First-principles data

1. P63/mmc AlTi4N3(0001) on Fm-3m Ir(111): r2SCAN+rVV10 separation work 6.50 J/m², minimum interfacial distance 2.40 angstrom, contact potential -0.742 eV